Calculated properties

compound, symmetry, system, theory, remark, electron affinity [eV]
In5GaTe2Se4, -, ultrathin sheet, DFT (PBEsol), -, 4.31
BiSbSeTe2, R3m, "ultrathin sheet, 1-layer", PBE+D3(BJ), doubtful, 4.13
rhombohedral chromic chloride, -, "ultrathin sheet, 2-layer slab", rev-vdW-DF2, -, 5.04
Na2SeO4, Fddd, "(010) surface, 5.2 Å film", DFT (r2SCAN), -, 2.69
TlBiSSe (100) surface, C2/m, 15.1 Å slab, rev-vdW-DF2, -, 3.65
ZrSn2S6, C2/m, "ultrathin sheet, 1-layer", HSE06@PBE, -, 5.30
LiAuI4, P2_1/c, "ultrathin sheet, 1-layer", HSE06@PBE, -, 5.13
Sc2Ge2S5, P-3m1, "ultrathin sheet, 2-layer slab", rev-vdW-DF2, -, 5.21
In2GaAl2P5 (010) surface, Cm, 6.0 Å slab, DFT (PBEsol), -, 4.95
Cd2PI (11-20) surface, P3m1, 10.9 Å slab, PBEsol+D3, -, 4.04
Hf3TiS8, P-3m1, "ultrathin sheet, 2-layer slab", DFT (PBE), -, 5.66
Sr2ZrTiO6, I4/m, "(100) surface, 11.2 Å film", DFT (r2SCAN), -, 2.93